First-principles data

[transition-state theory on r2SCAN+rVV10 with PBEsol's prefactor] a single Mo adatom at an A step (with a square microfacet) of Rh(111) (remark: this method missed its lab check on barriers; the adatom is metastable, as it's lower once it enters or rearranges the surface; the slab's magnetism may be an artefact; the prefactor is assumed, and may be tenfold off): interlayer mass-transport rate per path, exchange mechanism, downward, at 25 °C = 2.3e+08 s⁻¹, interlayer mass-transport rate per path, exchange mechanism, downward, at 100 °C = 1.6e+09 s⁻¹, interlayer mass-transport rate per path, exchange mechanism, downward, at 250 °C = 1.5e+10 s⁻¹, interlayer mass-transport rate per path, exchange mechanism, downward, at 400 °C = 5e+10 s⁻¹
[transition-state theory on r2SCAN+rVV10] lone Cu adatom at a B-type step edge on the Cu(111) surface (remark: this method missed its lab check on barriers; the prefactor is assumed, and may be tenfold off): interlayer mass-transport rate per path, exchange mechanism, downward, at 25 °C = 4.6e+08 s⁻¹, interlayer mass-transport rate per path, exchange mechanism, downward, at 100 °C = 2.5e+09 s⁻¹, interlayer mass-transport rate per path, exchange mechanism, downward, at 250 °C = 1.7e+10 s⁻¹, interlayer mass-transport rate per path, exchange mechanism, downward, at 400 °C = 4.8e+10 s⁻¹
[transition-state theory on RPBE with r2SCAN+rVV10's prefactor] single Ir adatom at an A-type step on Ir(111) with 50% Si in the edge row, at every other site (remark: the same calculation in r2SCAN+rVV10 missed its lab check on barriers; the added element's arrangement is assumed; the prefactor is assumed, and may be tenfold off): interlayer mass-transport rate per path, exchange mechanism, downward, at 25 °C = 8.9e+10 s⁻¹
[transition-state theory on RPBE with r2SCAN+rVV10's prefactor] single copper adatom at an A-type step, with its square microfacet, on Al(111) (remark: the same calculation in r2SCAN+rVV10 missed its lab check on barriers; the prefactor is assumed, and may be tenfold off; only a scale, as the barrier is under 3 kT): interlayer mass-transport rate per path, exchange mechanism, downward, at 25 °C = 1.6e+12 s⁻¹, interlayer mass-transport rate per path, exchange mechanism, downward, at 100 °C = 1.8e+12 s⁻¹, interlayer mass-transport rate per path, exchange mechanism, downward, at 250 °C = 2e+12 s⁻¹, interlayer mass-transport rate per path, exchange mechanism, downward, at 400 °C = 2.1e+12 s⁻¹
[transition-state theory on RPBE with PBEsol's prefactor] a single Ru adatom at a B step (with a triangular microfacet), with Mg in every third site of its edge, of Ru(0001) (remark: the same calculation in r2SCAN+rVV10 missed its lab check on barriers; the adatom is metastable, as it's lower once it enters or rearranges the surface; functionals disagree on its spin; the added element's arrangement is assumed; the prefactor is assumed, and may be tenfold off): interlayer mass-transport rate per path, exchange mechanism, downward, at 25 °C = 2900 s⁻¹, interlayer mass-transport rate per path, exchange mechanism, downward, at 100 °C = 190000 s⁻¹, interlayer mass-transport rate per path, exchange mechanism, downward, at 250 °C = 2.3e+07 s⁻¹, interlayer mass-transport rate per path, exchange mechanism, downward, at 400 °C = 3.2e+08 s⁻¹
[transition-state theory on r2SCAN+rVV10 with PBEsol's prefactor] a single Pt adatom at a B step (with a triangular microfacet) of Pt(111) (remark: this method missed its lab check on barriers; the slab's magnetism may be an artefact; the prefactor is assumed, and may be tenfold off): interlayer mass-transport rate per path, exchange mechanism, downward, at 25 °C = 1.6 s⁻¹, interlayer mass-transport rate per path, exchange mechanism, downward, at 100 °C = 430 s⁻¹, interlayer mass-transport rate per path, exchange mechanism, downward, at 250 °C = 250000 s⁻¹, interlayer mass-transport rate per path, exchange mechanism, downward, at 400 °C = 8.4e+06 s⁻¹
[transition-state theory on RPBE] Co monomer at an A step, the kind with square microfacets, on Co(0001) (remark: the same calculation in r2SCAN+rVV10 missed its lab check on barriers; the prefactor is assumed, and may be tenfold off): interlayer mass-transport rate per path, exchange mechanism, downward, at 25 °C = 2.2e+06 s⁻¹, interlayer mass-transport rate per path, exchange mechanism, downward, at 100 °C = 3.6e+07 s⁻¹, interlayer mass-transport rate per path, exchange mechanism, downward, at 250 °C = 8.8e+08 s⁻¹, interlayer mass-transport rate per path, exchange mechanism, downward, at 400 °C = 5.2e+09 s⁻¹
[transition-state theory on PBEsol with r2SCAN+rVV10's prefactor] Ti monomer at a close-packed step on Mo(110) (remark: the same calculation in r2SCAN+rVV10 missed its lab check on barriers; the prefactor is assumed, and may be tenfold off): interlayer mass-transport rate per path, exchange mechanism, downward, at 25 °C = 0.25 s⁻¹, interlayer mass-transport rate per path, exchange mechanism, downward, at 100 °C = 110 s⁻¹, interlayer mass-transport rate per path, exchange mechanism, downward, at 250 °C = 110000 s⁻¹, interlayer mass-transport rate per path, exchange mechanism, downward, at 400 °C = 4.9e+06 s⁻¹
[transition-state theory on PBEsol with r2SCAN+rVV10's prefactor] Ir monomer at a close-packed step on W(110) (remark: the same calculation in r2SCAN+rVV10 missed its lab check on barriers; the prefactor is assumed, and may be tenfold off): interlayer mass-transport rate per path, exchange mechanism, downward, at 25 °C = 3.6e-12 s⁻¹, interlayer mass-transport rate per path, exchange mechanism, downward, at 100 °C = 1.8e-07 s⁻¹, interlayer mass-transport rate per path, exchange mechanism, downward, at 250 °C = 0.042 s⁻¹, interlayer mass-transport rate per path, exchange mechanism, downward, at 400 °C = 40 s⁻¹